First-principles data

* amorphous InGaZnO$_4$ generated with a cooling rate of 270 K/ps, In atom (bonded to 4 O; to 5 O without the defect; 2.51 Å from the defect) at an O vacancy (charge 0; the missing O was bonded to 1 In, 2 Ga and 1 Zn; nearest metals Ga at 1.5 Å, Zn at 1.7 Å, Ga at 2.4 Å, In at 2.5 Å and In at 3.5 Å): LAK on r²SCAN geometries (remark: such values missed their lab check, which had only other elements; a learned potential made the glass) C_Q (e²qQ/h) of ¹¹⁵In 173 MHz